The F$_{\mathrm{O}}$-B$_{\mathrm{Mg}}$ complex in cubic magnesium oxide (MgO) (Fm$\bar{3}$m) (charge +1, spin 1/2, about Cs symmetry, nucleus: Mg with 6 O at 2.04 to 2.11 Å and 1 B at 2.54 Å, 2.54 Å from the atom with the most spin, mean of 2 alike) was studied in HSE06 (remark: the isotropic part lacks core polarization), where its isotropic ²⁵Mg hyperfine coupling a equals -3.85 MHz and its axial ²⁵Mg hyperfine coupling b (A∥ = a + 2b) equals -0.16 MHz.